First-principles data

Compound; Space group; Method; Potassium electric field gradient (V_zz) [×10²¹ V/m²]; EFG asymmetry parameter η at the K site; Absolute value of eQV_zz/h at the potassium nucleus [MHz]; Maximum potassium nuclear quadrupole resonance (NQR) frequency [MHz]; Thorium electric field gradient (V_zz) [×10²¹ V/m²]; EFG asymmetry parameter η at the Th site
monoclinic ThK2F7; C2/c, No. 15; DFT (r2SCAN); 1.78; 0.40; 2.60; 1.33; 37.9; 0.90